GGA-PBEsol predicts that tetragonal Al4Co3Rh (P4/mmm, no. 123) has a D(E) averaged from about 0.4 eV below to about 0.4 eV above E_F of 0.455 states/eV per atom. HSE gives the (0 0 1) face of monoclinic Al7Ag4 (C2/m, no. 12) (6.6 Å thick film) a vacuum work function of 4.11 eV. MS-B86bl gives the (1 1 0) face of tetragonal AlPd2Y3 (P4/mmm, no. 123) (4.9 Å thick film) a vacuum work function of 2.87 eV. r²SCAN+D3(BJ)-ATM predicts that Rh substituting for Cu in delafossite YCuO2 (R-3m) (25% Rh) (remark: doubtful: differences from other cells or methods may come from unequal k-meshes, smearings or other settings) has a maximum local spin moment of 1.377 μB. r²SCAN+D3(BJ) gives the point defect Te_S (site 3 of 5) in trigonal Sn3ZrS5Se3 (P3m1, no. 156) (1/15 substitution) an a-axis length of 3.738 Å, a unit cell dimension c of 24.48 Å, a doped-site bond distance d_avg, averaged over the 3 nearest neighbours of 2.909 Å and a volume change per atom of 1.931 %. LDA gives the point defect Al_Cu^0 in C16 CuAl2 (Al-rich environment, 24 atoms per supercell) (remark: doubtful: it includes the strain energy of another functional's geometry) an E_form of 0.25 eV. v2-sregTM gives orthorhombic GaZn3Au4Ca2 (C222, no. 21) a D(E) averaged from about 0.4 eV below to about 0.4 eV above E_F of 0.431 states/eV per atom. HSE predicts that the (100) surface of ScZr2Zn5 (I4/mmm) (6.6 Å film) (remark: doubtful: it includes the strain energy of another functional's geometry) has an E_surf of 1.56 J/m2. r²SCAN+rVV10 gives the (0 1 0) face of monoclinic CoNb2Si2 (C2/m, no. 12) (5.5 Å thick film) a D(E) averaged from about 0.2 eV below to about 0.2 eV above E_F of 0.888 states/eV per atom. r²SCAN gives Pt substituting for Cu in MgCu2SiS4 (Pmn21) (6.25% Pt) an a-axis length of 7.520 Å, a b-axis length of 6.446 Å, a unit cell dimension c of 6.177 Å, a doped-site bond distance d_avg, averaged over the 4 nearest neighbours of 2.488 Å and a volume change per atom of 0.425 %. r²SCAN+D3(BJ) predicts that monoclinic Sn3VSSe7 (Pm, no. 6) has a volume of 24.8 Å³ per atom. r²SCAN gives the (1 1 0) face of tetragonal HfSc2Mg (P4/mmm, no. 123) (11.3 Å thick film) an E_surf of 1.32 J/m2. GGA-PBEsol predicts that the point defect V_As^0 in rhombohedral BiAs3 (R-3m, no. 166) (32-atom simulation cell) has a maximum host-atom displacement Δr_max of 1.427 Å. r²SCAN gives monoclinic Cu4FeSeS3 (Cm, no. 8) a D(E) averaged from about 0.4 eV below to about 0.4 eV above E_F of 0.355 states/eV per atom, a spin polarisation near the Fermi level of 59.71 %, a maximum local spin moment of 3.279 μB and a ΔH_mix relative to FeCu4S4 (I-42m) and FeCu4Se4 (I-42m) of 1.425 meV/atom. HSE gives ScPt2In (Fm-3m) a calculated energy band gap of 0.00 eV. r²SCAN gives the point defect Ge_P (site 4 of 8) in monoclinic ordered Ta0.375Nb0.625P (Cm, no. 8) (1/16 substitution) a D(E) averaged from about 0.4 eV below to about 0.4 eV above E_F of 0.305 states/eV per atom. r²SCAN gives tetragonal Ga3Pt4Sr2Sb (P-4m2, no. 115) an a-axis length of 4.515 Å and a unit cell dimension c of 10.11 Å. GGA-PBEsol predicts that the point defect Na_Mg (5-fold site) in tetragonal Mg3BN3 (P4/mmm, no. 123) (1/24 substitution) has a maximum local spin moment of 0.163 μB. HSE gives a neutral Si vacancy in Y3Si (Pnma) (32-atom cell) a D(E) averaged from about 0.4 eV below to about 0.4 eV above E_F of 0.854 states/eV per atom. HSE06+D3 predicts that monoclinic PtSSe (Cm, no. 8) has a volume of 19.9 Å³ per atom. LDA predicts that L10 AuCu (P4/mmm) has a D(E) averaged from about 0.4 eV below to about 0.4 eV above E_F of 0.295 states/eV per atom. TM predicts that the point defect Ag_Mg in tetragonal ordered Mg0.25Cd0.5Hg0.25S (I-42m, no. 121) (1/4 substitution) (remark: doubtful) has a M_tot per cell of 0.333 μB and a maximum local spin moment of 0.063 μB. vdW-DF2 predicts that the point defect Mn_Rh^0 (8-fold site) in tetragonal Rh3MnMg2 (P4/mmm, no. 123) (24-atom simulation cell) has a D(E) averaged from about 0.4 eV below to about 0.4 eV above E_F of 0.726 states/eV per atom, a spin polarisation near the Fermi level of -5.53 %, a M_tot per cell of 3.977 μB and a maximum local spin moment of 3.344 μB. HSE gives the point defect V_In^0 (3-fold site) in rhombohedral In2S (R-3m, no. 166) (In-rich environment, 24 atoms per supercell) (remark: doubtful: it includes the strain energy of another functional's geometry) an E_form of -0.13 eV. GGA-PBEsol gives Ba2Ir2SO3 (Pm) a D(E) averaged from about 0.4 eV below to about 0.4 eV above E_F of 0.350 states/eV per atom and a frequency of the highest optical mode at Γ in the computed cell of 575.6 cm⁻¹. r²SCAN gives the point defect V_Sc^0 (8-fold site) in rhombohedral ZnCuRh2Sc4 (R-3m, no. 166) (32-atom simulation cell) a D(E) averaged from about 0.4 eV below to about 0.4 eV above E_F of 0.622 states/eV per atom. BEEF-vdW gives the point defect Cu_Co (12-fold site) in rhombohedral Co7Ti4Ge3Si3 (R3m, no. 160) (1/14 substitution) a D(E) averaged from about 0.4 eV below to about 0.4 eV above E_F of 0.739 states/eV per atom. HISS gives a (100)-cut slab of SrO2 (approx. thickness 10 Å, S instead of the outermost O) a calculated smallest direct gap of 3.927 eV. HSEsol gives tetragonal Ni4Si (I4/m, no. 87) a D(E) averaged from about 0.2 eV below to about 0.2 eV above E_F of 0.518 states/eV per atom. PET-OMat-S (machine-learned potential) predicts that orthorhombic Mo6WTa5 (Immm, no. 71) has a formation energy from the elements of -0.17 eV/atom. HSE predicts that the point defect Zr_Ag in L1₂-ordered AgPt3 (1/8 substitution) has a substitution energy of -5.12 eV. PBEsol+D3(BJ) gives the point defect Cd_Cu in trigonal Al3Cu2 (P-3m1, no. 164) (1/12 substitution) (remark: doubtful: it includes the strain energy of another functional's geometry) a substitution energy of 1.93 eV.